{"formula": "YMnFeAl2C", "sg": "Pmmm", "xc": "DFT (PBEsol)", "magnetic moment per atom [Bohr magnetons per atom]": 0.13}